Calculated properties

When W3SiGe5 in C2 (+1.8% shear strain between [001] and [010]) is calculated with HISS+SOC, the calculated band-gap energy is 0.00 eV.